| Crystal | Theory | Remark | E_m of the substitutional Si–Rh vacancy pair along [-111] [eV] | E_m of the substitutional Si–Rh vacancy pair along [1-45] [eV] | Si interstitial(cy) migration barrier along [1-45] [eV] |
|---|---|---|---|---|---|
| Si diffusion along the Σ7 (321)[-111] symmetric tilt grain boundary in fcc Rh | PBEsol | the same calculation in r2SCAN missed its lab check | 1.37 | 1.58 | 2.55 |